NaPt$_2$Se$_3$ (#166) by PET-OMAD-S+D3(BJ) (machine-learned potential) (remark: doubtful: it relaxed to a cell whose proportions differ from the given one's by over 8%; without LO-TO splitting) → highest Γ-point phonon frequency 238 cm^-1
Cs2LiTlCl6 (Fm-3m), +1.5% biaxial strain in the (001) plane by r2SCAN+D3(BJ)-ATM (remark: without LO-TO splitting) → highest Γ-point phonon frequency 265 cm^-1
Sn4TiS4Se6 (P3m1), at 4 GPa by CHGNet 0.3.0+D3(BJ) (machine-learned potential) (remark: without LO-TO splitting) → highest Γ-point phonon frequency 297 cm^-1
Cu$_3$S$_3$SeV (#160) by HSE (remark: without LO-TO splitting) → highest Γ-point phonon frequency 458 cm^-1
α-LaS$_2$ (#14) by GGA-PBEsol (remark: without LO-TO splitting) → highest Γ-point phonon frequency 383 cm^-1
RhTa (#123), at the lattice parameters of VRh by GGA-PBEsol (remark: without LO-TO splitting) → highest Γ-point phonon frequency 283 cm^-1
B$_2$Pt$_6$Y (#191) by SevenNet-0 (machine-learned potential) (remark: without LO-TO splitting) → highest Γ-point phonon frequency 582 cm^-1
Al$_5$Cu (#164) by r²SCAN (remark: without LO-TO splitting) → highest Γ-point phonon frequency 333 cm^-1
Al$_2$AsGaN$_2$ (#156) by GGA-PBEsol (remark: without LO-TO splitting) → highest Γ-point phonon frequency 621 cm^-1
SrCoO6Br (P312), on the lattice of SrCoO6I by PET-OMat-S (machine-learned potential) (remark: without LO-TO splitting) → highest Γ-point phonon frequency 636 cm^-1
InGaAl3N5 (R3m) by GGA-PBEsol (remark: without LO-TO splitting) → highest Γ-point phonon frequency 831 cm^-1
MoP$_2$ (#36), ε$_{biax}$ = +1% in the (100) plane by PET-MAD-S 1.6 (machine-learned potential) (remark: without LO-TO splitting) → highest Γ-point phonon frequency 475 cm^-1
HgSnBiP (I212121) by PET-OMat-S (machine-learned potential) (remark: without LO-TO splitting) → highest Γ-point phonon frequency 276 cm^-1
3R-NbSe2 (R3m) by optB88-vdW (remark: without LO-TO splitting) → highest Γ-point phonon frequency 271 cm^-1
ordered Cd$_{0.75}$Hg$_{0.25}$S$_{0.5}$Te$_{0.5}$ (#156) by r²SCAN (remark: without LO-TO splitting) → highest Γ-point phonon frequency 275 cm^-1
In5P2As2Sb (Cm), -0.8% uniaxial strain along [100] by PET-OMAD-S (machine-learned potential) (remark: without LO-TO splitting) → highest Γ-point phonon frequency 311 cm^-1